Computed values

Al1 N1, B–B complex (B_Al–B_Al), charge +1, C1 symmetry, atom: the defect's B with the shorter distance to its nearest N, with 3 N as neighbours
functional: r²SCAN
on-site force constant (stiffest axis, with all other atoms held): 27.3 eV/Å²
on-site force constant (middle axis, with all other atoms held): 26.9 eV/Å²
on-site force constant (softest axis, with all other atoms held): 17.7 eV/Å²

In-Ga-O in the amorphous phase (In:Ga at. ratio 1:2), O atom (bonded to 2 In and 1 Ga at 1.80 to 2.20 Å), defect-free, melt-quenched sample 4
functional: r²SCAN
remark: such values missed their lab check; a learned potential made the glass
quadrupole coupling C_Q of ¹⁷O: 3.28 MHz
field-gradient asymmetry η: 0.57

clean rutile TiO2(110) slab, ordered monolayer of the phosphonic acid C10H6F17O3P (R-PO(OH)2 → RPO3H* + H*, R = 1H,1H,2H,2H-perfluorodecyl, H* on a surface anion), molecular coverage 3.49 nm⁻², 2 per periodic cell
functional: BEEF-vdW on rev-vdW-DF2 geometries
remark: this kind of calculation missed its lab check; sensitive to the slab's thickness; such changes were mostly too negative
change in work function on coating (the step in the vacuum level, with no band bending): 0.89 eV

monoclinic HfO2 in P21/c, Si–Ti complex (Si_Hf–Ti_Hf), charge -1, spin 1/2, about C1 symmetry, nucleus: O with 1 Si at 1.65 Å, 1 Ti at 2.02 Å and 1 Hf at 2.08 Å, 2.02 Å from the atom with the most spin
functional: r2SCAN on HSE06 geometries
quadrupole coupling eQVzz/h of ¹⁷O: 1.81 MHz
net spin on the atom (in its Voronoi cell): 0.005 electrons